{"compound": "naquite (iron monosilicide)", "system": "Ag substitutional on Fe (Ag_Fe), substitution level 1/32", "method": "optPBE-vdW", "remark": "doubtful", "substitution energy E_sub [eV]": 2.8}
{"compound": "BaLaNO", "space_group": "Pmc21", "method": "r2SCAN+D4", "remark": "doubtful: it relaxed to a cell whose proportions differ from the given one's by over 8%", "static dielectric constant": 15}
{"compound": "Ti2Sn2SSe7", "space_group": "P1", "system": "neutral missing Se atom (V_Se) (site 2 of 5), vs. pure elements, 36 atoms/cell", "method": "LDA", "remark": "doubtful: it includes the strain energy of another functional's geometry", "formation energy [eV]": 0.0}
{"compound": "VW8Mo4", "space_group": "R-3m", "method": "PET-OMat-S (machine-learned potential)", "c44 [GPa]": 134.0, "Hill-averaged Poisson ratio": 0.302, "longitudinal acoustic velocity (polycrystalline average) [km/s]": 5.359, "transverse sound velocity v_t of the polycrystalline aggregate [km/s]": 2.855, "Debye temperature derived from elastic moduli [K]": 378.2}
{"compound": "Ga8Te3Se5", "system": "As substitutional on Se (As_Se) (site 1 of 5) in a sheet, x_As = 6.67%", "method": "r²SCAN", "remark": "doubtful", "electron affinity χ [eV]": 5.4}
{"compound": "HfPtAl", "space_group": "P-62m", "method": "r²SCAN", "density [g/cm3]": 12.79}
{"compound": "D0a NbPt3", "method": "r²SCAN", "density of electronic states g(E) within roughly 0.2 eV on either side of the Fermi level [states/eV per atom]": 0.555}
{"compound": "Ga3Al2As5", "space_group": "I-4m2", "system": "Ge substitutional on Ga (Ge_Ga) (site 2 of 2), substitution level 1/9", "observed": "Al0.40Ga0.60As (alloy, F-43m): band gap 1.92 eV (film, 296 K, band-edge photoluminescence peak energy, composition by AES)", "method": "HSE06", "calculated widest gap in the density of states around E_F [eV]": 1.446, "calculated energy gap between occupied and unoccupied states [eV]": 0.000}